r2SCAN meta-GGA gives Li2ScIO6 (R3) a nearest-neighbour bond length d(I–O) of 1.87 angstrom, a nearest-neighbour bond length d(Li–O) of 1.98 angstrom and a nearest-neighbour bond length d(Sc–O) of 2.06 angstrom.
r2SCAN meta-GGA gives Pd3Cu3B (Fd-3m) a nearest-neighbour bond length d(Pd–B) of 2.13 angstrom and a nearest-neighbour spacing d(Cu–Cu) of 2.40 angstrom.
r2SCAN meta-GGA predicts that Cu2AuZn3 (Cmmm) has a nearest-neighbour bond length d(Cu–Zn) of 2.54 angstrom and a nearest-neighbour bond length d(Au–Zn) of 2.64 angstrom.
r2SCAN+rVV10 gives tetragonal Rb₄Ca₃Br₁₀ (I4/mmm) a nearest-neighbour bond length d(Ca–Br) of 2.80 angstrom and a nearest-neighbour bond length d(Rb–Br) of 3.34 angstrom.
r2SCAN meta-GGA gives monoclinic BaSr₆Ir (C2/c) a nearest-neighbour bond length d(Sr–Ir) of 2.92 angstrom and a nearest-neighbour bond length d(Ba–Sr) of 4.39 angstrom.
r2SCAN+U predicts that rhombohedral Sr₃LaMn₂Ti₂O₁₂ (R-3m) has a nearest-neighbour bond length d(Mn–O) of 1.94 angstrom, a nearest-neighbour bond length d(Ti–O) of 1.95 angstrom, a nearest-neighbour bond length d(La–O) of 2.70 angstrom and a nearest-neighbour bond length d(Sr–O) of 2.72 angstrom.
r2SCAN+rVV10 gives Li4Pa3NpTe8 (R-3m) a nearest-neighbour bond length d(Li–Te) of 3.00 angstrom, a nearest-neighbour bond length d(Pa–Te) of 3.12 angstrom and a nearest-neighbour bond length d(Np–Te) of 3.13 angstrom.
r2SCAN+U predicts that orthorhombic BaCeO₂I (Cmcm) has a nearest-neighbour bond length d(Ce–O) of 2.29 angstrom, a nearest-neighbour bond length d(Ba–O) of 2.61 angstrom and a nearest-neighbour bond length d(Ba–I) of 3.75 angstrom.
r2SCAN+U predicts that orthorhombic Cu₄O(PO₄)₂ (Pnma) has a nearest-neighbour bond length d(P–O) of 1.50 angstrom and a nearest-neighbour bond length d(Cu–O) of 1.85 angstrom.
r2SCAN meta-GGA predicts that trigonal V₅W₄ (P-3m1) has a nearest-neighbour bond length d(V–W) of 2.63 angstrom, a nearest-neighbour spacing d(W–W) of 2.63 angstrom and a nearest-neighbour spacing d(V–V) of 2.64 angstrom.
r2SCAN meta-GGA predicts that orthorhombic Ni₈Ga₂P (Immm) has a nearest-neighbour bond length d(Ni–P) of 2.13 angstrom, a nearest-neighbour bond length d(Ni–Ga) of 2.42 angstrom and a nearest-neighbour spacing d(Ni–Ni) of 2.45 angstrom.
r2SCAN meta-GGA gives cubic KNa₄Cu₃F₁₂ (Im-3) a nearest-neighbour bond length d(Cu–F) of 1.84 angstrom, a nearest-neighbour bond length d(Na–F) of 2.24 angstrom and a nearest-neighbour bond length d(K–F) of 2.97 angstrom.
r2SCAN meta-GGA gives RaRh2O6 (P-31m) a nearest-neighbour bond length d(Rh–O) of 1.94 angstrom and a nearest-neighbour bond length d(Ra–O) of 2.75 angstrom.
r2SCAN meta-GGA gives rhombohedral CsAg(BF₄)₂ (R-3) a nearest-neighbour bond length d(B–F) of 1.40 angstrom, a nearest-neighbour bond length d(Ag–F) of 2.49 angstrom and a nearest-neighbour bond length d(Cs–F) of 3.10 angstrom.
r2SCAN+rVV10 gives C7H6Cl2O3S (P-1) a nearest-neighbour bond length d(H–O) of 1.02 angstrom, a nearest-neighbour bond length d(C–H) of 1.09 angstrom, a nearest-neighbour bond length d(C–O) of 1.19 angstrom, a nearest-neighbour spacing d(C–C) of 1.51 angstrom, a nearest-neighbour bond length d(C–Cl) of 1.76 angstrom and a nearest-neighbour bond length d(C–S) of 1.79 angstrom.
r2SCAN meta-GGA gives monoclinic Ca₁₂Au₅N₂ (C2/m) a nearest-neighbour bond length d(Ca–N) of 2.42 angstrom and a nearest-neighbour bond length d(Ca–Au) of 2.95 angstrom.
r2SCAN meta-GGA gives ScPd5Sn (P4/mmm) a nearest-neighbour bond length d(Pd–Sn) of 2.66 angstrom, a nearest-neighbour spacing d(Pd–Pd) of 2.81 angstrom and a nearest-neighbour bond length d(Sc–Pd) of 2.81 angstrom.
r2SCAN meta-GGA gives hexagonal Hf₂Mn₃Ga (P6₃/mmc) a nearest-neighbour spacing d(Mn–Mn) of 2.56 angstrom, a nearest-neighbour bond length d(Mn–Ga) of 2.58 angstrom and a nearest-neighbour bond length d(Hf–Mn) of 2.92 angstrom.
r2SCAN meta-GGA predicts that orthorhombic Ca₅MgAg₆ (Immm) has a nearest-neighbour bond length d(Mg–Ag) of 2.90 angstrom and a nearest-neighbour bond length d(Ca–Ag) of 3.08 angstrom.
r2SCAN+rVV10 gives Zn3Al2Te6 (R3) a nearest-neighbour bond length d(Zn–Te) of 2.56 angstrom and a nearest-neighbour bond length d(Al–Te) of 2.63 angstrom.
r2SCAN meta-GGA gives Nd2Zn5Sn (Cmcm) a nearest-neighbour spacing d(Zn–Zn) of 2.53 angstrom, a nearest-neighbour bond length d(Zn–Sn) of 2.65 angstrom and a nearest-neighbour bond length d(Nd–Zn) of 3.12 angstrom.
r2SCAN meta-GGA gives tetragonal Sr₂LaIn (P4mm) a nearest-neighbour bond length d(La–In) of 3.40 angstrom, a nearest-neighbour bond length d(Sr–In) of 3.53 angstrom and a nearest-neighbour bond length d(Sr–La) of 3.86 angstrom.
r2SCAN meta-GGA gives cubic CuMn₂Se₄ (Fd-3m) a nearest-neighbour bond length d(Cu–Se) of 2.38 angstrom and a nearest-neighbour bond length d(Mn–Se) of 2.55 angstrom.
r2SCAN meta-GGA gives tetragonal USbS (P4/nmm) a nearest-neighbour bond length d(U–S) of 2.84 angstrom and a nearest-neighbour spacing d(Sb–Sb) of 2.92 angstrom.
r2SCAN meta-GGA predicts that AgPdSe2 (R3m) has a nearest-neighbour bond length d(Pd–Se) of 2.56 angstrom and a nearest-neighbour bond length d(Ag–Se) of 2.86 angstrom.
r2SCAN meta-GGA predicts that Nb6VMo (I4/mmm) has a nearest-neighbour bond length d(Nb–Mo) of 2.79 angstrom, a nearest-neighbour bond length d(Nb–V) of 2.79 angstrom and a nearest-neighbour spacing d(Nb–Nb) of 2.83 angstrom.
r2SCAN meta-GGA gives Ac6SbO12 (R-3) a nearest-neighbour bond length d(Sb–O) of 2.04 angstrom and a nearest-neighbour bond length d(Ac–O) of 2.43 angstrom.
r2SCAN+rVV10 gives cubic Ag₄Te₃ (Fd-3m) a nearest-neighbour bond length d(Ag–Te) of 2.68 angstrom.
r2SCAN meta-GGA predicts that WNi5Zn4 (P4/mmm) has a nearest-neighbour bond length d(Ni–Zn) of 2.48 angstrom and a nearest-neighbour bond length d(W–Ni) of 2.62 angstrom.
r2SCAN meta-GGA predicts that orthorhombic Sc₂Ru₂Ga (Immm) has a nearest-neighbour spacing d(Ru–Ru) of 2.46 angstrom, a nearest-neighbour bond length d(Ru–Ga) of 2.56 angstrom and a nearest-neighbour bond length d(Sc–Ru) of 2.72 angstrom.
r2SCAN meta-GGA gives trigonal Mn₄Zn₂CN (P-3m1) a nearest-neighbour bond length d(Mn–C) of 2.00 angstrom, a nearest-neighbour bond length d(Mn–N) of 2.02 angstrom and a nearest-neighbour bond length d(Mn–Zn) of 2.67 angstrom.
r2SCAN meta-GGA gives orthorhombic Rb₄Cd₂PbSn (Amm2) a nearest-neighbour bond length d(Cd–Sn) of 2.79 angstrom, a nearest-neighbour bond length d(Cd–Pb) of 2.84 angstrom, a nearest-neighbour spacing d(Rb–Rb) of 3.90 angstrom and a nearest-neighbour bond length d(Rb–Sn) of 3.90 angstrom.